When S substituting for P in SrRh2P2 (space group I4/mmm) (1 in 10) is calculated with PET-OMat-S (machine-learned potential), the substitution energy is 0.17 eV.

When I_Te in TiSTe (space group P2/m, #10) (1 in 8) is calculated with revTPSS (remark: doubtful: it includes the strain energy of another functional's geometry), the substitution energy is -0.24 eV.

When Ni_Pd (8-fold site) in Mg3Pd4Al2 (space group P-3m1, #164) (1 in 16) is calculated with GGA-PBEsol, the substitution energy is 0.93 eV.

When Ba_Ca in CaMgNi2In4 (space group Amm2, #38) (1 in 4) is calculated with r2SCAN+rVV10, the substitution energy is 0.65 eV.

We ran r²SCAN on Co_Mn in AlB2-type MnB2 (1 in 8) and found that its substitution energy is 1.51 eV.

We ran HSE on Zn_Hg (site 1 of 3) in Hg5O4Br2 (space group Ibam, #72) (1 in 20) and found that its substitution energy is -2.23 eV.

When Ga_Mn (6-fold site) in Mn2HfSnO6 (space group R3, #146) (1 in 8) is calculated with HSE (remark: doubtful: it includes the strain energy of another functional's geometry), the substitution energy is 2.81 eV.

When Se_Te in LaYBiTe (space group R3m, #160) (1 in 7) is calculated with GGA-PBEsol, the substitution energy is -0.64 eV.

When In substituting for Mg (13-fold site) in Mg6PtGa2 (space group P31m) (1 in 36) is calculated with r²SCAN, the substitution energy is 0.18 eV.

When Ni_Pt (next to 6 Pt and 6 Rh) in Rh2Pt7 (space group P-31m, #162) (1 in 21) is calculated with r²SCAN (remark: doubtful: the cells may be in different spin or electronic states, so their differences needn't come from the stated change), the substitution energy is -0.36 eV.

When Zn_Mo (site 1 of 2) in MoN (space group P6_3/mmc, #194) (1 in 16) is calculated with GGA-PBEsol, the substitution energy is 1.62 eV.

When Au_Si in TaSi2 (space group P3_212, #153) (1 in 18) is calculated with PET-MAD-S 1.6 (machine-learned potential), the substitution energy is 1.65 eV.

When Pb_Sn in NbMoSn4 (space group I4/mcm, #140) (1 in 16) is calculated with r²SCAN, the substitution energy is 0.48 eV.

When vanadium replacing Al in L10 MnAl (1 in 16) is calculated with r²SCAN (remark: doubtful), the substitution energy is 0.17 eV.

We ran GGA-PBEsol on Cl substituting for Se in Y3Se2 (space group P-3m1) (1 in 14) and found that its substitution energy is 0.84 eV.

When Bi_Sn in BaSrHgSn (space group F-43m, #216) (1 in 8) is calculated with r²SCAN, the substitution energy is -0.48 eV.